Simulation summary

gaseous Ti(NMe2), name: (dimethylamido)titanium | r2SCAN-D4//ωB97X-D3(BJ) (remark: the doublet is spin-contaminated, so the true gap may differ much; a ground state's spin is unsure) | electronic energy of the doublet relative to the quartet 0.42 eV
(-111) facet of monoclinic ZrO₂ hydroxylated to 4.5 bridging OH sites per nm², band of the O-H stretch of OH bonded to two Zr (one mode per cell) at the reacting site before the step O-H* + SiMe3(NMe2) → O-SiMe3* + HNMe2, 1.3 nm² per periodic cell | PBEsol | mean length of the stretching bonds 0.975 Å
diamond cubic silicon, substitutional Fe dopant, M_tot = 3 μ_B at q = +1, M_tot = 4 μ_B at q = 0 | HISS + one-dimensional multiphonon theory with HSE06 coupling (remark: a lower electronic state was found; the spin is unsure; from an extrapolated curve; such values missed their lab check badly, and real capture can be far faster) | direct multiphonon capture cross-section at 300 K (hole capture at charge 0) 1.9e-14 cm²
monoclinic ordered Sc₀.₁₂₅Al₀.₈₇₅N (Cm), Ti-on-Al substitution, ordered compound, not a random alloy, Wyckoff site 2a, 4 × N at d_avg = 1.91 Å | DD-RSH-CAM | distance from the Ti atom to its nearest neighbour, N (charge +1) 1.88 Å | displacement of the Ti atom from the lattice site (charge +1) 0.04 Å | distance from the Ti atom to its nearest neighbour, N (charge 0) 1.98 Å | displacement of the Ti atom from the lattice site (charge 0) 0.14 Å | distance from the Ti atom to its nearest neighbour, N (charge -1) 2.01 Å | displacement of the Ti atom from the lattice site (charge -1) 0.19 Å
a-In-Ga-Zn-O (In:Ga:Zn = 2:2:1) containing an H_i defect, q = -1, hydroxyl, d(O–Ga) = 1.97 Å, d(O–Zn) = 2.08 Å, d(O–In) = 2.32 Å, d(H···O) = 1.94 Å to the next O | r2SCAN (remark: a learned potential made the glass; this method's wavenumbers just missed their lab check) | harmonic O-H stretch wavenumber 3317 cm-1 | O-H bond length 0.987 Å | Bader charge of H 0.61 e
gaseous WCl(NH2), name: amidochlorotungsten | binary-encounter-Bethe (BEB) theory on Hartree-Fock orbitals with an ωB97M-V threshold (remark: not checked against measurements; Hartree-Fock's electronic state may differ from DFT's; a ground state's spin is unsure) | total electron-impact ionization cross section at 8 eV 0.0188 Å² | total electron-impact ionization cross section at 10 eV 0.338 Å² | total electron-impact ionization cross section at 12 eV 0.946 Å² | total electron-impact ionization cross section at 15 eV 2.63 Å² | total electron-impact ionization cross section at 20 eV 5.27 Å² | total electron-impact ionization cross section at 30 eV 8.54 Å²
gaseous PtF5 | PBE0-D3(BJ) | dipole moment 1.60 D | HOMO energy -10.71 eV | calculated HOMO-LUMO gap 3.07 eV | zero-point energy 29.4 kJ/mol | standard entropy at 298 K 359 J/(mol K)
near-interfacial V_O in an amorphous ZrO₂/Al₂O₃ bilayer, both layers amorphous, 3-coordinated site (all Al) in amorphous Al₂O₃, 5.2 Å away from interface 2 | TASK (remark: one site in one model; a lower structure may be missing; the same calculation in HSE06 missed its lab check) | transition level above valence band of amorphous ZrO2 (+2/0) 3.56 eV